Computed values

HSE run on monoclinic Ga2O3, oxygen self-interstitial paired with hafnium substituting for gallium, charge 0, spin 1/2, on the Ga site with 6 O at a mean 2.00 Å, about C1 symmetry, nucleus: Ga with 5 O at 1.86 to 2.00 Å, 2.0 Å from the atom with the most spin (remark: this charge is never the stable one; the isotropic part lacks core polarization) finished: principal ⁶⁹Ga hyperfine value (smallest in size) = -89.9 MHz, principal ⁶⁹Ga hyperfine value (middle in size) = -92.7 MHz, principal ⁶⁹Ga hyperfine value (largest in size) = -98.3 MHz
HSE run on wurtzite GaN [P63mc], Li on Ga's site next to Sc on Ga's site, charge -1, spin 1/2, about C1 symmetry, nucleus: Ga with 4 N at 1.93 to 1.95 Å, 1.94 Å from the atom with the most spin, the higher in isotropic coupling's size of 2 such (remark: the isotropic part lacks core polarization) finished: principal ⁶⁹Ga hyperfine value (smallest in size) = -99.5 MHz, principal ⁶⁹Ga hyperfine value (middle in size) = -100 MHz, principal ⁶⁹Ga hyperfine value (largest in size) = -102 MHz